Simulation summary

When Pb3Mg3SSe5 (space group P3m1, #156) (+1.5% shear strain between [0001] and [1-100]) is calculated with revPBE0, the calculated smallest direct gap is 2.059 eV.

We ran DFT (PBEsol) on Bi3SbV4O16 (space group P2, #3) (+1.6% biaxial strain in the (100) plane) and found that its calculated smallest direct gap is 1.968 eV.

When CO2 (space group Pnma, #62) is calculated with r2SCAN-L, the calculated smallest direct gap is 6.921 eV.

When K2PtCl6-type Rb2TeCl6 is calculated with GW (G0W0 from PBEsol), the calculated smallest direct gap is 4.355 eV.